Simulation summary

formula; space group; system; method; result
orthorhombic GdIn₂Rh; #63; -; r2SCAN; "calculated density 9.30 g/cm^3; decomposition energy ΔEd (compound minus competing phases) -19 meV atom⁻¹; energy of cohesion 4.27 eV/atom; density of states at the Fermi level 0.49 per eV per atom"
trigonal Ba₁₂La₇Nb₈O₆₀Ti₈Tm; #156; -; r2SCAN; "calculated density 6.29 g/cm^3; decomposition energy ΔEd (compound minus competing phases) 46 meV atom⁻¹"
orthorhombic As₂Cs₃In; #72; -; r2SCAN+rVV10; "calculated density 4.66 g/cm^3; decomposition energy ΔEd (compound minus competing phases) 3 meV atom⁻¹; energy of cohesion 2.48 eV/atom"
orthorhombic Nd₄PbTe₃; #65; -; r2SCAN; "calculated density 7.39 g/cm^3; decomposition energy ΔEd (compound minus competing phases) 6 meV atom⁻¹; density of states at the Fermi level 0.40 per eV per atom"
monoclinic C₁₂Cd₁₁N₂₄V; #12; -; B3LYP; "calculated density 4.51 g/cm^3; decomposition energy ΔEd (compound minus competing phases) 89 meV atom⁻¹"
tetragonal Al₂BiS₄; #126; -; r2SCAN+rVV10; "calculated density 3.88 g/cm^3; decomposition energy ΔEd (compound minus competing phases) -19 meV atom⁻¹; energy of cohesion 4.21 eV/atom"
rhombohedral InSbTe₃; #160; -; r2SCAN+rVV10; "calculated density 6.40 g/cm^3; energy of cohesion 2.85 eV/atom"
C₃Nb₄Si MAX phase; -; -; r2SCAN; "calculated density 7.19 g/cm^3; decomposition energy ΔEd (compound minus competing phases) 57 meV atom⁻¹; energy of cohesion 7.27 eV/atom; density of states at the Fermi level 0.45 per eV per atom"
trigonal C₂₆Hf₁₃NTi₂₆; #143; treated as non-magnetic; r2SCAN; "calculated density 7.58 g/cm^3; energy of cohesion 7.07 eV/atom; density of states at the Fermi level 0.565 per eV per atom"
orthorhombic BiSc₄Se₃; #47; -; PBEsol; "calculated density 6.09 g/cm^3; decomposition energy ΔEd (compound minus competing phases) 72 meV atom⁻¹; density of states at the Fermi level 0.57 per eV per atom"
Cr11Ru4; P42/mnm; -; r2SCAN; "calculated density 8.53 g/cm^3; decomposition energy ΔEd (compound minus competing phases) 263 meV atom⁻¹; energy of cohesion 3.97 eV/atom; density of states at the Fermi level 0.89 per eV per atom"
Y4As2O; I4/mmm; -; r2SCAN+rVV10; "calculated density 5.71 g/cm^3; decomposition energy ΔEd (compound minus competing phases) 246 meV atom⁻¹; energy of cohesion 5.50 eV/atom; density of states at the Fermi level 0.47 per eV per atom"